Calculations on a Hf atom (in a molecule with no bond to the surface; bonded to 3 N and 5 C) of intact adsorbed HfCp(NMe2)3 on amorphous SiO<sub>2</sub> with a surface OH density of 4.1 nm⁻² (θ = 0.69 nm⁻²) with PBEsol ΔSCF on r²SCAN+rVV10 geometries (remark: its lab check passed, but had no case like this; one small patch, and a learned potential made the glass; the surface is metastable, as it has a lower form; its calibration, in a metal, may not carry over; at best metastable, as a reacted form is lower; less sure for a transition metal in a compound) yield a Hf 4f7/2 core-level binding energy (CLBE, from the surface's pre-adsorption vacuum level, aligned to one measured peak) of 21.03 eV.
Calculations on a surface Hf atom (bonded to 4 F and 4 O; 2.3 Å below the adsorbate-free surface's top heavy atom) beside intact adsorbed EtOH on fluorinated monoclinic HfO<sub>2</sub>(-111) surface (18.3 F/nm²) (θ = 0.76 nm⁻²) with PBEsol ΔSCF on r²SCAN+rVV10 geometries (remark: its lab check passed, but had no case like this; the surface is metastable, as it has a lower form; its calibration, in a metal, may not carry over; a bond of the surface opens; less sure for a transition metal in a compound) yield a Hf 4f7/2 core-level binding energy (CLBE, from the surface's pre-adsorption vacuum level, aligned to one measured peak) of 24.30 eV.
Calculations on a Hf atom (in Cl2HHfO; bonded to O and 2 Cl, and to 3 O of the surface) of the adsorbed product of the step O-HfCl3* + H2O → O-HfCl2(OH)* + HCl (earlier: HfCl4 binds at O-H and loses Cl as HCl) on hydroxylated α-Al2O3(0001), with 15.3 bridging OH per nm² (coverage 0.73 per nm²) with HSE06 ΔSCF on r²SCAN+rVV10 geometries (remark: its lab check passed, but had no case like this; its calibration, in a metal, may not carry over; the product may have lower forms; less sure for a transition metal in a compound) yield a Hf 4f7/2 core-level binding energy (CLBE, from the surface's pre-adsorption vacuum level, aligned to one measured peak) of 20.88 eV.